{"compound": "ordered PbSnSe0.5Te0.75S0.75", "space_group": "Pm", "method": "DFT (PBEsol)", "formation enthalpy [eV/atom]": -0.39}
{"compound": "Ta2Ir2Zn", "space_group": "P4/mbm", "method": "DFT-LDA", "remark": "doubtful: it includes the strain energy of another functional's geometry", "formation enthalpy [eV/atom]": -0.31}
{"compound": "ZrRu5Si4", "space_group": "P4/mmm", "method": "optB88-vdW", "remark": "doubtful: it includes the strain energy of another functional's geometry", "formation enthalpy [eV/atom]": -0.42}
{"compound": "Mg2Zn3S3Te2", "space_group": "R3m", "method": "r2SCAN+rVV10", "formation enthalpy [eV/atom]": -1.04}
{"compound": "TaPtTe4", "space_group": "P2/m", "method": "DFT (PBEsol)", "remark": "doubtful: it includes the strain energy of another functional's geometry", "formation enthalpy [eV/atom]": -0.22}
{"compound": "Ni8AgAu3", "space_group": "P-6m2", "method": "LAK", "remark": "doubtful: it includes the strain energy of another functional's geometry", "formation enthalpy [eV/atom]": 0.31}
{"compound": "Ca3La6BC2Sn3", "space_group": "C2/m", "method": "MACE-MPA-0 (machine-learned potential)", "formation enthalpy [eV/atom]": -0.43}
{"compound": "SnGe5S2Se4", "space_group": "C2/m", "method": "r2SCAN meta-GGA", "formation enthalpy [eV/atom]": -0.18}
{"compound": "Ba2TlVO6", "space_group": "R-3", "method": "r2SCAN meta-GGA", "remark": "doubtful", "formation enthalpy [eV/atom]": -2.40}
{"compound": "ordered ZnSiP1.5Sb0.5", "space_group": "C2", "method": "SevenNet-0 (machine-learned potential)", "formation enthalpy [eV/atom]": -0.22}
{"compound": "Ca2Ni4AgSb3", "space_group": "P-4m2", "method": "HSE06 hybrid DFT", "remark": "doubtful: it includes the strain energy of another functional's geometry", "formation enthalpy [eV/atom]": -0.50}
{"compound": "Mg3RuPd2Si3", "space_group": "P-62m", "method": "TM", "remark": "doubtful: it includes the strain energy of another functional's geometry", "formation enthalpy [eV/atom]": -0.50}
{"compound": "Ti4Co2LiIn4", "space_group": "P2/m", "method": "BEEF-vdW", "formation enthalpy [eV/atom]": -0.20}
{"compound": "ordered Hg0.5Zn0.5S0.5Se0.5", "space_group": "P2/m", "method": "DFT (PBEsol)", "formation enthalpy [eV/atom]": -0.23}
{"compound": "Ca2Au3P", "space_group": "R-3m", "method": "PET-OMat-S (machine-learned potential)", "formation enthalpy [eV/atom]": -0.56}
{"compound": "InBiSe2", "space_group": "R3m", "system": "R3m order with 55% unlike pairs", "method": "PET-OMAD-S (machine-learned potential)", "formation enthalpy [eV/atom]": -0.33}